Computed values

bilayer of WSSe (Se-W-S from the bottom) on MoSe2 midway between AbA BaB and AbA CbC stacking, atomic planes listed from the bottom, A/B/C for anions, layers strained to share one in-plane unit cell | HSE06-D3(BJ) on r2SCAN+rVV10 geometries (remark: not checked against measurements; sensitive to the layer spacing, which this method didn't relax) | ΔE relative to AbA BaB stacking: 40.85 meV per unit cell
an antiparallel bilayer of WS2 with its upper layer shifted 7/12 of the cell's long diagonal from AbA AcA stacking, sites lettered from the bottom, anions in capitals, AbA BaB is at 1/3 | r2SCAN+rVV10 (remark: not checked against measurements) | ΔE relative to AbA BaB stacking: 21.05 meV per unit cell | interlayer separation measured between the facing planes of atoms: 3.253 Å
antiparallel bilayer of WSe2 in AbA AcA stacking, bottom-up stacking notation, uppercase anions | optB86b-vdW (remark: not checked against measurements; sensitive to the choice of valence shells) | ΔE relative to AbA BaB stacking: 73.21 meV per unit cell | interlayer separation measured between the facing planes of atoms: 3.769 Å
bilayer of MoSSe (S-Mo-Se from the bottom) in AbA CbC stacking, bottom-up stacking notation, uppercase anions | r2SCAN+rVV10 (remark: not checked against measurements) | ΔE relative to AbA BaB stacking: 17.30 meV per unit cell | electrostatic potential of the top vacuum region relative to the bottom one: 1377.4 mV | interlayer electron transfer (bottom to top): 3.24 ×10¹² cm⁻²